Formula, Space group, Case, Theory, γ_surf [J/m²]
NbMo7, P4/mmm, (101) surface, r2SCAN, 3.23
GaTeBr(11-21) slab, P3m1, -, r2SCAN+D4, 0.35
ordered In0.5Al0.5Sb(100) slab, Pna21, -, r2SCAN+rVV10, 0.57
cadmium pyrovanadate(100) slab, I41md, -, r2SCAN+U, 0.93
AuAl(110) slab, P21/c, -, r2SCAN, 1.17
KBa2Au4, I-42d, (100) surface, r2SCAN, 0.42
litidionite (KNaCuSi4O10), -, (01-1) surface plane, r2SCAN, 0.53
FeSn4(111) slab, P4/mmm, -, r2SCAN, 0.69